Computed values

Calculations on trigonal HfTi₂N₃ (P3̄m1) with SevenNet-l3i5 (machine-learned potential) yield an incompressibility of 267 GPa.

Calculations on sphalerite (zinc sulfide) with DFT (PBE) yield an incompressibility of 70 GPa. As measured, it has a bulk modulus of 77 GPa (zincblende).

Calculations on cubic Fe₃Sn (Pm3̄m) (lattice fixed to that of Fe₃Ga) with DFT (PBEsol) yield an incompressibility of 296 GPa.

With r2SCAN+rVV10, we obtain for wurtzite InAs (P63mc) an incompressibility of 60 GPa. Experimentally, InAs (phase not stated) has a bulk modulus of 57.9 GPa (293 K, from single-crystal elastic constants).

With MACE-MPA-0 (machine-learned potential), we obtain for Mg4SnSiO8 (F-43m) an incompressibility of 158 GPa.

With MACE-MPA-0 (machine-learned potential), we obtain for DyTlSeTe (R3m) an incompressibility of 32 GPa.

Calculations on ZrMoCN (R3m) with DFT-LDA yield an incompressibility of 310 GPa.

With MACE-MPA-0 (machine-learned potential), we obtain for orthorhombic YTi₂CoH₆ (Amm2) an incompressibility of 111 GPa.

With MACE-MPA-0 (machine-learned potential), we obtain for orthorhombic gallium tantalate (Pmc2₁) an incompressibility of 79 GPa.

With SevenNet-0 (machine-learned potential), we obtain for ZrVN2 (P4/mmm) an incompressibility of 307 GPa.

With SevenNet-l3i5 (machine-learned potential), we obtain for monoclinic CoPt₃Ni₂ (C2/m) an incompressibility of 223 GPa.

With PET-OMat-S (machine-learned potential), we obtain for orthorhombic Mn₂IrCu (Pmmm) an incompressibility of 173 GPa.

With DFT (PBEsol), we obtain for tetragonal Th₂Sn (I4/mcm) an incompressibility of 80 GPa.

With r2SCAN meta-GGA, we obtain for hexagonal MgZn₂O₃ (P6₃mc) (lattice fixed to that of CdZn₂O₃) an incompressibility of 86 GPa.

With GFN1-xTB (tight binding), we obtain for InGa2P3 (I-4m2) an incompressibility of 72 GPa.

Calculations on Sn2TeS (P4/mmm) with DFT (PBEsol) yield an incompressibility of 53 GPa.

With MACE-MPA-0 (machine-learned potential), we obtain for tetragonal HfZr₂TaN₄ (P4mm) an incompressibility of 280 GPa.

With SevenNet-l3i5+D3(BJ) (machine-learned potential), we obtain for rhombohedral ordered LiGa₀.₅Al₀.₅Ge (R3m) an incompressibility of 70 GPa.

Calculations on rhombohedral ScIn₃O₆ (R3) with SevenNet-0+D3(BJ) (machine-learned potential) yield an incompressibility of 160 GPa.

Calculations on trigonal ordered Ga₀.₅Al₀.₅As (P3m1) (lattice fixed to that of GaAlP₂) with PET-MAD-S 1.6 (machine-learned potential) yield an incompressibility of 113 GPa.

With CHGNet 0.3.0 (machine-learned potential), we obtain for FeSi-type osmium monosilicide an incompressibility of 190 GPa.

With DFT (PBEsol), we obtain for tetragonal ZrTaC₂ (P4/mmm) an incompressibility of 289 GPa.

With PET-OMat-S (machine-learned potential), we obtain for monoclinic PdCoSi₂ (P2₁/m) an incompressibility of 167 GPa.

Calculations on trigonal ordered InTe₀.₂₅Se₀.₂₅S₀.₅ (P3m1) with rVV10 yield an incompressibility of 29 GPa.

With DFT (PBEsol), we obtain for orthorhombic CaPbO₂ (Pmma) an incompressibility of 65 GPa.

Calculations on HfWN2 (P-6) with DFT (PBEsol) yield an incompressibility of 305 GPa.

Calculations on trigonal ordered PbGe₀.₅Sn₀.₅ (P3m1) with SevenNet-l3i5 (machine-learned potential) yield an incompressibility of 42 GPa.

Calculations on hcp cadmium (P6₃/mmc) with DFT (PBEsol) yield an incompressibility of 55 GPa. In the lab, it shows a bulk modulus of 44.8 GPa (isothermal, piston-cylinder compression).

With MACE-MPA-0 (machine-learned potential), we obtain for trigonal CaCdZnS₃ (P3m1) an incompressibility of 45 GPa.

With PET-OMat-S (machine-learned potential), we obtain for trigonal Zr₄Nb₂C₃N₃ (P3m1) an incompressibility of 245 GPa.

Calculations on Th2AsO2I (P4mm) with MACE-MPA-0 (machine-learned potential) yield an incompressibility of 100 GPa.

Calculations on Sc2InAl2N5 (R-3m) with PET-MAD-S 1.6 (machine-learned potential) yield an incompressibility of 221 GPa.